compound	system	functional	remark	quadrupole coupling C_Q of ¹⁷O [MHz]
amorphous InGaO_x (In/Ga = 1/1)	O atom (bonded to 2 In and 1 Ga at 1.81 to 2.17 Å), undefected host, quenched structure no. 6	r²SCAN with semicore states	such values missed their lab check; a learned potential made the glass	4.66